With BEEF-vdW on rev-vdW-DF2 geometries, we obtain for an ordered monolayer of the phosphonic acid C12H11O3P (R-PO(OH)2 → RPO3H* + ½ H2, R = biphenyl-4-yl) on bare Cu(100) surface (remark: not checked against measurements; a small difference, which magnifies errors) an energy change per molecule added on taking the packing density from 3.94 to 4.51 per nm² (negative if energy is released) of -0.3 eV.

Calculations on Cl substituting for Si at the coincidence interface of C54 TiSi2(001) with Ru(0001) (0.79 nm² of interface per impurity atom, 1:3 surface cell coincidence, in-plane misorientation 29.9°, Ru slab strained by 2% and 1.4%, a axis shortest and c axis longest) with RPBE (remark: the same calculation in r2SCAN missed its lab check; an idealized interface, with no sites tried inside the Ru; a lower, rearranged form isn't counted; the conductor would break within itself first) yield a Δ(2γ_int) per solute atom in the Rice-Wang model, solute on the TiSi₂ fracture surface (negative = embrittling) of -2.62 eV.

Calculations on the gas-phase dissociative ionization e⁻ + ZnEt2(AsH3) → ZnEt2⁺ + AsH3 + 2 e⁻ with B2GP-PLYP-D3(BJ)//ωB97X-D3(BJ) (remark: not checked against measurements) yield a thermochemical threshold at 0 K of 8.22 eV.

With LDA, we obtain for the polar o-phase of Hf₀.₅Zr₀.₅O₂ (space group Pca2_1) doped with W at 6.25% of cation sites and charge-balanced by vacancies on 3.12% of cation sites (zero external stress, single Zr₁₅Hf₁₄W₂O₆₄ SQS cell, concerted ferroelectric switching by O migration across the cation layers via Pbcm) (remark: not checked against measurements) a transition-state energy for polarization switching, relative to the initial polar state of 140.6 meV per formula unit, an E_reversed − E_initial (dopants fixed in place) of 3.1 meV per formula unit and a Ps = ΔP/2 along the c axis of 66.3 μC/cm².